[PET-OMAD-S (machine-learned potential)] ordered SnS0.5Se0.5, two-dimensional (2D) nanosheet: minimum optical phonon frequency ω_min at the Γ point (imaginary modes negative) = 47.20 cm-1
[GFN1-xTB (tight binding)] Mo2SSe3, sheet: harmonic average of the effective mass of holes over crystal directions = 1.961 m0
[r²SCAN] ordered In0.5Ga0.5As [P3m1], +1.5% equibiaxial strain in (11-20): out-of-plane strain normal to (11-20) = -0.885 %
[GGA-PBE] ordered K0.8Na0.2Cl [C2/m], -2% equibiaxial strain in (001): cell parameter a = 14.32 Å, unit cell dimension b = 4.303 Å, c lattice constant = 10.94 Å, volumetric mass density = 2.016 g/cc, mean nearest-neighbour distance = 3.023 Å, shortest K–X distance (X in the first shell) = 3.082 Å